Simulation summary

## bare Cu(111) versus bare amorphous Al2O3, initial uptake of tetrakis(tert-butoxo)hafnium with no inhibitor, precursor at 10 Pa
transition-state theory on rev-vdW-DF2//r2SCAN+rVV10 (no better than guessing on published processes) results
remark: this method missed its lab check on sticking probabilities; first steps on ideal surfaces, not a film's selectivity; one patch of a glass that a learned potential made; the limits are for a further step that takes 1 s or no time; this approach missed its lab check on selectivity; uptake on bare Al2O3 may be too high
lower limit of the log₁₀ uptake-rate ratio, Cu(111) to bare Al2O3, at 250 °C: -7.8
lower limit of the log₁₀ uptake-rate ratio, Cu(111) to bare Al2O3, at 350 °C: -9.7
upper limit of the uptake-rate contrast in decades, Cu(111) over bare Al2O3, at 250 °C: -4.9
upper limit of the uptake-rate contrast in decades, Cu(111) over bare Al2O3, at 350 °C: -5.4